Simulation summary

According to HSE06, Ag12InAu3 (space group Fmm2) (remark: doubtful: it includes the strain energy of another functional's geometry) has an enthalpy of mixing ΔH_mix from the Pmmn end members Ag₃In and Ag₃Au of -1.151 meV/atom.